crystal & system & functional & remark & electromechanical coupling coefficient k_t² [%] \\
\hline
(Zn, Hf)-codoped w-AlN with Zn on 12.5% and Hf on 12.5% of cation sites & stress-free, one quasi-random Al36Zn6Hf6N48 cell & LDA & the same calculation in r2SCAN+rVV10 missed its lab check & 15.8 \\